Simulation summary

When RbCdInCl6 (P312, No. 149) is calculated with HISS, the electron band mass is 0.61 m_0. We ran PET-OMat-S (machine-learned potential) on the (100) surface of KGdPdO3 (C2/m) (12.5 Å film) and found that its surface energy γ is 0.58 J m⁻². We ran GGA-PBEsol on La2Sc2BiSb (I4mm, No. 107) and found that its minimum optical phonon frequency ω_min at the Γ point (imaginary modes negative) is 63.60 cm-1. When Ni2Ge (P63/mmc) is calculated with PBEsol+SOC, the electronic DOS in a window of about ±0.4 eV centered on the Fermi energy is 0.568 states/eV per atom.